First-principles data

Calculations on MgSiO₃ in C2/m, no. 12 with DFT-PBEsol yield a long-wavelength refractive index (mean over directions) of 1.724. In the lab, MgSiO3 (enstatite) shows a refractive index of 1.65 (approximate average index).